Within r2SCAN+rVV10, monoclinic Rb2CaSn2Se4 in C2/m, No. 12 is found to have a nearest neighbours (Sn–Se) of 2.62 Å, a nearest neighbours (Ca–Se) of 2.94 Å and a nearest neighbours (Rb–Se) of 3.34 Å.
orthorhombic Ti2NiPt in Pmmn, No. 59 was studied in r²SCAN, where its nearest neighbours (Ti–Ni) equals 2.45 Å and its nearest neighbours (Ti–Pt) equals 2.61 Å.
monoclinic Pd4Pt2Bi in C2/m, No. 12 was studied in r²SCAN, where its nearest neighbours (Pd–Pd) equals 2.76 Å, its nearest neighbours (Pt–Pt) equals 2.76 Å, its nearest neighbours (Pd–Pt) equals 2.77 Å and its nearest neighbours (Pd–Bi) equals 2.81 Å.
monoclinic Cs2NaTiF6 in C2/m, No. 12 was studied in r2SCAN+U, where its nearest neighbours (Ti–F) equals 1.97 Å, its nearest neighbours (Na–F) equals 2.24 Å and its nearest neighbours (Cs–F) equals 3.06 Å.
Na2AcPaSe4 in P2/m was studied in r2SCAN+rVV10, where its nearest neighbours (Pa–Se) equals 2.95 Å, its nearest neighbours (Na–Se) equals 2.99 Å and its nearest neighbours (Ac–Se) equals 3.08 Å.
Within r2SCAN+U+rVV10, tetragonal LiFeI4 in P-42c, No. 112 is found to have a nearest neighbours (Fe–I) of 2.57 Å and a nearest neighbours (Li–I) of 2.74 Å.
RaGdCuO2(BO3) in P4bm was studied in r²SCAN, where its nearest neighbours (B–O) equals 1.38 Å, its nearest neighbours (Cu–O) equals 1.92 Å, its nearest neighbours (Gd–O) equals 2.43 Å and its nearest neighbours (Ra–O) equals 2.81 Å.
Within r2SCAN+U, GdFeGeO5 in Pbam is found to have a nearest neighbours (Ge–O) of 1.75 Å, a nearest neighbours (Fe–O) of 1.98 Å and a nearest neighbours (Gd–O) of 2.34 Å.
Na2LiCrCl6 in R3 was studied in r2SCAN+U, where its nearest neighbours (Cr–Cl) equals 2.36 Å, its nearest neighbours (Li–Cl) equals 2.49 Å and its nearest neighbours (Na–Cl) equals 2.74 Å.
monoclinic Ag2Au4Zn3 in C2/m, No. 12 was studied in r²SCAN, where its nearest neighbours (Zn–Zn) equals 2.66 Å, its nearest neighbours (Au–Zn) equals 2.68 Å and its nearest neighbours (Ag–Zn) equals 2.78 Å.
KNpVBr6 in P-31c was studied in r2SCAN+U+rVV10, where its nearest neighbours (V–Br) equals 2.66 Å, its nearest neighbours (Np–Br) equals 2.89 Å and its nearest neighbours (K–Br) equals 3.21 Å.
Within r²SCAN, monoclinic FeAsP in P21/c, No. 14 is found to have a nearest neighbours (Fe–P) of 2.24 Å and a nearest neighbours (Fe–As) of 2.34 Å.
triclinic MnC12N4H8Se2Cl2 in P-1, No. 2 was studied in r2SCAN+rVV10, where its nearest neighbours (C–H) equals 1.08 Å, its nearest neighbours (C–N) equals 1.33 Å, its nearest neighbours (N–Se) equals 1.78 Å, its nearest neighbours (Mn–N) equals 2.29 Å and its nearest neighbours (H–Cl) equals 2.50 Å.
monoclinic Ti11Se4 in C2/m, No. 12 was studied in r²SCAN, where its nearest neighbours (Ti–Se) equals 2.51 Å and its nearest neighbours (Ti–Ti) equals 2.69 Å.
Within r2SCAN+rVV10, monoclinic Rb2SnI5 in Cm, No. 8 is found to have a nearest neighbours (Sn–I) of 2.85 Å and a nearest neighbours (Rb–I) of 3.63 Å.
Within r²SCAN, tetragonal RaZn2As2 in I4/mmm, No. 139 is found to have a nearest neighbours (Zn–As) of 2.56 Å and a nearest neighbours (Ra–As) of 3.54 Å.